We ran r²SCAN+rVV10 on the TlIn₂I₃ (101̄1) surface (P3̄m1) and found that its γ_surf is 0.2 J m-2.
We ran r2SCAN on the Zn₃BeAl₈O₁₆ (1 1 0) surface (P4̄m2) and found that its γ_surf is 1.7 J m-2.